Formula & Case & Functional & Remark & Energy barrier with respect to the adsorbed state [eV] \\
\hline
amorphous HfO$_2$ surface bearing 6.7 OH groups per nm² & reaction [C2H5O]* + Hf(NEtMe)4 → NEtMe* + [C2H5O]Hf(NEtMe)3 (Hf(NEtMe)4 = tetrakis(ethylmethylamido)hafnium) at a full inhibitor layer of ethanol (bound by EtOH + OH* → C2H5O* + H2O; 5.9 per nm²), less one molecule per cell,, 1.19 nm² surface unit cell & rev-vdW-DF2//r²SCAN+rVV10 & not checked against measurements; crowded by its periodic images; from a constrained structure, not a true saddle; one patch of a glass that a learned potential made & 2.16 \\
clean TiN(100) surface & reaction GaMe3 → GaMe2* + Me* (GaMe3 = trimethylgallium) at a full inhibitor layer of butanethiol (bound by BuSH → C4H9S* + ½ H2; 5.6 per nm²), 1.78 nm² surface unit cell & r²SCAN+rVV10 & not checked against measurements; from a constrained structure, not a true saddle; its electronic state is in doubt; the inhibitors move aside, over an unknown barrier; the reference layer relaxed to a lower form & 3.37 \\